compound & symmetry & functional & highest long-lived on-site d-electron moment in the paramagnetic (PM) phase [μ_B] & max. d-shell μ_inst [μ_B] \\
\hline
PdPt₆Mo & P4/mmm, no. 123 & PBEsol+DMFT & 0.248 & 1.807 \\